Calculated properties

- cubic Y₂O₃ in Ia3̄, complex of a N-on-O substitution and an Y monovacancy (N_O–V_Y), charge 0, spin 1, on the Y site with 6 O at a mean 2.28 Å, about C1 symmetry, nucleus: Y with 5 O at 2.16 to 2.29 Å and 1 N at 2.70 Å, 2.7 Å from the atom with the most spin: r2SCAN on HSE06 geometries (remark: the isotropic part lacks core polarization) A_iso(⁸⁹Y) -5.85 MHz, ⁸⁹Y uniaxial hyperfine constant (A∥ − a_iso)/2 -1.25 MHz